{"formula": "Cu7Ge", "sg": "Fm-3m", "case": "(110) surface, ending in half a plane of Cu over Cu3Ge", "xc": "DFT (r2SCAN)", "change in distance of the outermost Cu atoms from the slab midplane on relaxation [Å]": -0.24}
{"formula": "CaCu2Si2", "sg": "I4/mmm", "case": "(103) surface, ending in Cu over Si", "xc": "DFT (r2SCAN)", "change in distance of the outermost Cu atoms from the slab midplane on relaxation [Å]": -0.35}
{"formula": "ruthenium silicide (Ru2Si)", "sg": "Pnma, orthorhombic", "case": "(210) face, outermost layer Ru, subsurface Si, Ru and Ru", "xc": "DFT (r2SCAN)", "change in distance of the outermost Ru atoms from the slab midplane on relaxation [Å]": -0.24}
{"formula": "scandium telluride (Sc3Te)", "sg": "Cmcm, orthorhombic", "case": "(021) face, outermost layer Sc, subsurface ScTe", "xc": "DFT (r2SCAN)", "change in distance of the outermost Sc atoms from the slab midplane on relaxation [Å]": -0.01}
{"formula": "Ba6Y2W3O18", "sg": "R-3m", "case": "(01-12) surface, ending in Y over BaO", "xc": "DFT (r2SCAN)", "change in distance of the outermost Y atoms from the slab midplane on relaxation [Å]": -0.13}
{"formula": "Zr4BN2", "sg": "Cmcm", "case": "(130) surface, ending in ZrB over 2 Zr", "xc": "DFT (r2SCAN)", "change in distance of the outermost B atoms from the slab midplane on relaxation [Å]": -0.12, "change in distance of the outermost Zr atoms from the slab midplane on relaxation [Å]": -0.09}
{"formula": "MgAl2 intermetallic", "sg": "I4_1/amd, tetragonal", "case": "(101) face, outermost layer Mg, subsurface Al, Mg and Al", "xc": "DFT (r2SCAN)", "change in distance of the outermost Mg atoms from the slab midplane on relaxation [Å]": -0.01}
{"formula": "gadolinium zirconium oxide (Gd4Zr3O12)", "sg": "P-1, triclinic", "case": "(1-20) face, outermost layer O, subsurface O and 2 O", "xc": "DFT (r2SCAN)", "change in distance of the outermost O atoms from the slab midplane on relaxation [Å]": -0.37}
{"formula": "CsNiCl3", "sg": "P63/mmc", "case": "(11-20) surface, ending in Cl over CsNiCl", "xc": "r2SCAN+U+rVV10", "change in distance of the outermost Cl atoms from the slab midplane on relaxation [Å]": -0.08}
{"formula": "calcium gold germanide (CaAu2Ge2)", "sg": "I4/mmm, tetragonal", "case": "(103) face, outermost layer Au, subsurface Ge", "xc": "DFT (r2SCAN)", "change in distance of the outermost Au atoms from the slab midplane on relaxation [Å]": -0.45}
{"formula": "RbYbS2", "sg": "R-3m", "case": "(10-14) surface, ending in S over RbYb", "xc": "r2SCAN+rVV10", "change in distance of the outermost S atoms from the slab midplane on relaxation [Å]": 0.00}
{"formula": "indium ruthenium oxide (InRu2O6)", "sg": "P-3m1, trigonal", "case": "(20-21) face, outermost layer 4 O, subsurface Ru2O2", "xc": "DFT (r2SCAN)", "change in distance of the outermost O atoms from the slab midplane on relaxation [Å]": -0.07}
{"formula": "La3Co2Ga3 intermetallic", "sg": "C2/m, monoclinic", "case": "(001) face, outermost layer a half layer of Ga, subsurface La", "xc": "DFT (r2SCAN)", "change in distance of the outermost Ga atoms from the slab midplane on relaxation [Å]": -0.20}
{"formula": "CsCl-type IrSc(110) surface", "case": "outermost layer IrSc, subsurface IrSc", "xc": "DFT (r2SCAN)", "change in distance of the outermost Sc atoms from the slab midplane on relaxation [Å]": 0.08, "change in distance of the outermost Ir atoms from the slab midplane on relaxation [Å]": -0.15}
{"formula": "TiPd3Al intermetallic", "sg": "Cmcm, orthorhombic", "case": "(110) face, outermost layer Pd, subsurface Al", "xc": "DFT (r2SCAN)", "change in distance of the outermost Pd atoms from the slab midplane on relaxation [Å]": -0.17}
{"formula": "CrTa2Se6", "sg": "C2/m", "case": "(10-1) surface, ending in half a plane of Se over Se, Ta, half a plane of Se and Cr", "xc": "r2SCAN+rVV10", "change in distance of the outermost Se atoms from the slab midplane on relaxation [Å]": -0.48}